Computed values

(112̄0)-oriented La₃P₂S surface in No. 164, 10.5 Å film by WC → work function 2.55 eV
Sr-Mg-Ag compound Sr₄Mg₃Ag in No. 123, (110) face, 5.7 Å film by r2SCAN+rVV10 → work function 2.67 eV
lanthanum nickel silicide La₃Ni₄Si₂ in No. 12, (110) face, 14.9 Å film by DFT (LDA) → work function 3.59 eV
Ba-Mg-Ag-In compound BaMgAg₂In in No. 119, (100) face, 4.5 Å film by r2SCAN+SOC → work function 2.84 eV
Mo-Rh-Co compound MoRhCo₂ in No. 156, (112̄0) face, 4.0 Å film by SOGGA → work function 4.33 eV
La-Pd-Ni-Sn compound La₃Pd₂NiSn₃ in No. 189, (101̄0) face, 6.6 Å film by optPBE-vdW → work function 2.95 eV
Sr-In-Al compound Sr₃In₄Al₂ in No. 12, (010) face, 7.3 Å film by r2SCAN+D3(BJ)-ATM → work function 3.60 eV
Zr-Sn compound Zr₃Sn, slab model of the (001) surface, about 10 Å thick, with Al for the outermost Sn by DFT-r2SCAN → work function 3.99 eV